Nb6AlSb in Pm-3, no. 200, 1/1 SL
functional: MS2
DOS within ~0.4 eV of EF: 1.080 states/eV per atom

NbAu4Ag in P4/mmm
functional: hybrid DFT (HSE06)
DOS within ~0.4 eV of EF: 0.364 states/eV per atom